Task: estimate the r²SCAN ΔSCF result for Hf_In-Hf_In in monoclinic IGZO (InGaZnO4) in P2/m, No. 10 (Ga and Zn ordered in rows, charge +2, on the In site with 6 O at 2.17 to 2.23 Å, atom: O with 1 Zn at 2.08 Å, 2 Hf at 2.09 to 2.18 Å and 1 In at 2.19 Å, 2.1 Å from the defect) (remark: such values missed their lab check).
Answer: oxygen 1s core-electron binding energy minus its value at the same site in the defect-free lattice 0.70 eV, O 1s core-level binding energy shift relative to the average over O sites in the perfect crystal 0.46 eV, O 1s initial-state CLS vs. the equivalent site in defect-free bulk 0.53 eV and final-state contribution to the O 1s core-level shift relative to the same site in the perfect crystal 0.17 eV

Q: What does RPBE ΔSCF on r²SCAN+rVV10 geometries give for a C atom (bonded to 3 H and C) of intact adsorbed acetic acid on pristine tungsten (110) substrate (0.88 nm⁻² coverage) (remark: its lab check passed, but had no case like this; at best metastable, as a reacted form is lower)?
A: The C 1s core-electron binding energy (CEBE) from E_F on a scale anchored to one measured line is 284.88 eV.

Q: What does PBEsol ΔSCF on r²SCAN+rVV10 geometries give for a surface O atom (bonded to 3 Ru, and to Hf of the adsorbate; 0.1 Å above the adsorbate-free surface's top heavy atom) beside intact adsorbed Hf(NMe2)4 on O-precovered Ru(0001) (0.25 ML, hcp sites, 2×2) (0.99 nm⁻² coverage) (remark: its lab check passed, but had no case like this)?
A: The O 1s core-electron binding energy (CEBE) from E_F on a scale anchored to one measured line is 530.77 eV.

Q: What does optB88-vdW//r²SCAN+rVV10 give for the reaction O-H* + SiMe2(NMe2)2 → O-SiMe2(NMe2)* + HNMe2 (SiMe2(NMe2)2 = bis(dimethylamino)dimethylsilane) on β-Si3N4(0001) surface terminated with 6.0 OH nm⁻² and 6.0 NH nm⁻² (supercell area of 1.50 nm²) (remark: r2SCAN+rVV10 missed its lab check on barriers; a lower path may exist; the slab has a lower form)?
A: The ΔE‡ (from the adsorbed state) is 0.78 eV and the apparent barrier (transition state vs. separated reactants) is -0.36 eV.

Q: What does r²SCAN+rVV10 give for a freestanding HfO2 membrane with (001) faces and 8 cation layers, derived from the monoclinic P21/c polymorph (H2O uptake: 2 per 26 Å² per face) (remark: not checked against measurements)?
A: The ⟨q_Bader⟩ of cations in cation layer 1 (surface layer = 1, average of both faces) is 2.65 e, the ⟨q_Bader⟩ of cations in cation layer 2 (surface layer = 1, average of both faces) is 2.65 e, the ⟨q_Bader⟩ of cations in cation layer 3 (surface layer = 1, average of both faces) is 2.65 e and the ⟨q_Bader⟩ of cations in cation layer 4 (surface layer = 1, average of both faces) is 2.65 e.

Task: estimate the r²SCAN+rVV10 result for a surface Cl atom (bonded to Si; 1.7 Å below the adsorbate-free surface's top heavy atom) beside intact adsorbed RuO4 on chlorine-passivated Si(100)-2×1 surface with a single Cl on every dimer atom (0.85 nm⁻² coverage) (remark: at best metastable, as a reacted form is lower; a bond of the surface opens).
Answer: internuclear distance of the chlorine-silicon bond 2.11 Å

Q: What does rev-vdW-DF2 give for an ordered monolayer of the phosphonic acid C12H11O3P (R-PO(OH)2 → RPO3H* + ½ H2, R = biphenyl-4-yl) on clean TiN(100) surface (areal density 3.2 nm⁻², 2-molecule supercell) (remark: this kind of calculation missed its lab check; such tilts were far too large)?
A: The mean tilt angle θ of the tails relative to the surface normal is 39 deg.

Q: What does LAK on r²SCAN geometries give for an O atom (bonded to 2 In and 2 Ga; 3.72 Å from the defect) at interstitial H (charge +1; as a hydroxyl; nearest metals Zn at 2.3 Å, Zn at 2.4 Å, Zn at 2.4 Å, In at 2.5 Å and Ga at 3.0 Å) in amorphous In-Ga-Zn oxide (In:Ga:Zn = 4:2:3) (remark: such values missed their lab check; a learned potential made the glass)?
A: The C_Q(¹⁷O) is 3.26 MHz.

Q: What does r²SCAN+rVV10 on rev-vdW-DF2 geometries give for an ordered monolayer of the phosphonic acid C6H2F5O3P (R-PO(OH)2 → RPO3H* + ½ H2, R = pentafluorophenyl) on pristine (111) facet of Cu (areal density 2.6 nm⁻², 1-molecule supercell) (remark: this kind of calculation missed its lab check; such changes were mostly too negative)?
A: The ΔΦ is -0.21 eV.

Task: estimate the ωB97M-V//PBE0-D3(BJ) result for the gas-phase reaction SnCl(NH2)3 → Sn(NH2)3 + Cl.
Answer: bond dissociation enthalpy at 298 K 384.8 kJ/mol, reaction free energy at 298 K and 1 bar 346 kJ/mol, reaction free energy at 500 K and 1 bar 319 kJ/mol and reaction free energy at 700 K and 1 bar 291 kJ/mol

Q: What does r²SCAN on r²SCAN+rVV10 geometries give for the 180° domain wall on (11-20) in wurtzite Ga0.750Sc0.250N (the armchair inversion boundary, one random arrangement of 240 sites) (remark: not checked against measurements)?
A: The domain-wall energy is 283 mJ/m² and the average barrier to domain-wall displacement by one step with the wall constrained to stay planar is 209 mJ/m².

Task: estimate the RPBE//rev-vdW-DF2 result for the reaction Mo((CH3)3CN)2(N(CH3)2)2(g) + 2 BH3(g) → Mo(s) + 2 BH2N(CH3)2(g) + 3 C2H4(g) + 2 HCN(g) + 3 H2(g) (remark: this method missed its lab check, putting depositions too far uphill).
Answer: electronic reaction energy ΔE_r 2.12 eV, reaction free energy at 200 °C with each gas at 1 bar -3.44 eV, reaction free energy at 300 °C with each gas at 1 bar -4.44 eV and reaction free energy at 400 °C with each gas at 1 bar -5.43 eV

Task: estimate the r²SCAN+rVV10 result for the RP-type layered perovskite Ba2HfO4 ((001) film, -2% epitaxial strain, I4/mmm phase, ideal RP cell axes, a ≤ b) (remark: this method missed its lab check; r2SCAN+rVV10 missed a lab check of how strain shifts anatase's soft mode).
Answer: frequency of the a-polarised soft phonon 119 cm⁻¹, wavenumber of the soft transverse optical phonon polarised along b 119 cm⁻¹, soft-mode frequency (E ∥ c) 143 cm⁻¹, soft-mode share of the a-axis lattice permittivity 0.31, relative contribution of the soft mode to the lattice dielectric constant along b 0.31 and soft-mode fraction of the ionic dielectric constant along c 0.32

Task: estimate the ωB97M(2) with measured sublimation enthalpies result for the reaction IrCl(CO)3(g) + 1/2 SiH4(g) → Ir(s) + 1/2 SiCl2(g) + 3 CO(g) + H2(g) (remark: the same calculation in ωB97M-V missed its lab check).
Answer: ΔH_298K for the reaction 1.79 eV

Q: What does LC-ωPBE give for an O₂Si≡Si• centre near the SiO2/Si(110) interface (1.4 Å into the amorphous SiO2 from interface 1, total charge 0, reaction: Si• + HF → Si-F + H) (remark: one path at one site in one model; the released atom ends up bonded, not free; not checked against measurements)?
A: The ΔE_IS vs. DB⁰ + HF(g) is -0.02 eV, the E_FS − E(DB⁰) − E(HF, gas) is -1.04 eV and the reaction energy for infinitely separated reactants and products is -0.74 eV.

Task: estimate the BEEF-vdW + harmonic transition-state theory on rescaled rev-vdW-DF2 geometries and vibrations result for inward transport of carbon atoms at the (100)-oriented rhodium surface (carbon coverage 1.7 nm⁻², from the most favorable site on the surface to the most favorable one at most 2.15 Å beneath it).
Answer: log₁₀(k/s⁻¹) at 200 °C -5.2, log₁₀(k/s⁻¹) at 300 °C -2.1 and log₁₀(k/s⁻¹) at 400 °C 0.2

Q: What does HSE06//r²SCAN+rVV10 give for the reaction OH(surface) + HF(g) → F(surface) + H2O(g) on AlN(10-10), with one OH on each top Al and one H on each top N, after replacing 2.2 OH per nm² by F (cell area 0.93 nm²) (remark: not checked against measurements; the starting surface has a lower form)?
A: The average reaction energy from zero to this coverage is -0.48 eV and the mean differential reaction energy over the coverage step from 1.1 per nm² to this coverage is -0.50 eV.

Task: estimate the rev-vdW-DF2 result for the reaction 8/7 MoSi2(s) + MoI4(g) → 3/7 Mo5Si3(s) + SiI4(g) (remark: this method missed its lab check, putting depositions too far uphill).
Answer: electronic reaction energy ΔE_r -1.22 eV, reaction free energy at 200 °C with each gas at 1 bar -1.12 eV, reaction free energy at 300 °C with each gas at 1 bar -1.11 eV and reaction free energy at 400 °C with each gas at 1 bar -1.08 eV

Task: estimate the DFT-r2SCAN result for hexagonal tantalum mononitride (TaN) in P-6m2, No. 187 (WC structure, under uniaxial tensile stress along [0001]).
Answer: true stress σ at a tensile strain of 1% 7.91 GPa, true stress σ at a tensile strain of 2.5% 19.1 GPa, true stress σ at a tensile strain of 5% 36.2 GPa, true stress σ at a tensile strain of 7.5% 51.5 GPa, true stress σ at a tensile strain of 10% 65.1 GPa and true stress σ at a tensile strain of 12.5% 77.1 GPa

Q: What does DFT-r2SCAN give for ZrO2:Si (Pca2₁, Si on 6.25% of cation sites) (on a (111) polar-phase template at -1% epitaxial strain, in its own energetically favored orientation, one Zr30Si2O64 quasirandom configuration) (remark: not checked against measurements)?
A: The pseudocubic lattice parameter, shortest axis is 5.046 Å, the intermediate pseudocubic lattice constant is 5.059 Å and the pseudocubic long-axis length is 5.300 Å.

Task: estimate the PBEsol on rescaled r²SCAN geometries result for the Ru_Al-H_i pair in cubic aluminum (Al) in Fm-3m, No. 225 (separated by 3.34 Å, 3 host atoms adjacent to both, 6 Al around H, 108-site supercell) (remark: not checked against measurements; takes r2SCAN's k-mesh correction, which is too large for this functional).
Answer: pair binding energy (positive when binding is favorable) -0.020 eV

Q: What does a collision-limit estimate on ωB97M-V//PBE0-D3(BJ) give for the gas-phase reaction SnH3(OMe) → SnH3 + OMe (remark: not checked against measurements)?
A: The upper bound on log10(k∞/s⁻¹) at 200 °C is -16.8, the upper bound on log10(k∞/s⁻¹) at 300 °C is -10.8 and the upper bound on log10(k∞/s⁻¹) at 400 °C is -6.6.

Task: estimate the DFT-r2SCAN result for an H atom (of a hydroxyl; nearest O at 0.975 and 1.86 Å; its O has Zn at 2.05 Å (which has 5 O), In at 2.16 Å (6 O), In at 2.63 Å (6 O)) at interstitial H (charge +1; as a hydroxyl; nearest metals Zn at 2.4 Å, Ga at 2.5 Å, In at 2.6 Å, In at 2.9 Å and Ga at 3.0 Å) in amorphous mixed oxide of indium, gallium and zinc in the atomic proportions 3:2:1 (remark: such values missed their lab check, which had only other elements; a learned potential made the glass).
Answer: ²H C_Q 0.261 MHz and electric field gradient asymmetry parameter 0.05

Task: estimate the HSE06 on r²SCAN geometries result for an O atom (bonded to 3 In and 1 Zn; 3.26 Å from the defect) at interstitial H (charge +1; as a hydroxyl; nearest metals Ga at 2.4 Å, In at 2.6 Å, In at 2.6 Å, Zn at 2.7 Å and In at 2.8 Å) in amorphous mixed oxide of indium, gallium and zinc in the atomic proportions 3:1:2 (remark: such values missed their lab check; a learned potential made the glass).
Answer: C_Q(¹⁷O) 3.33 MHz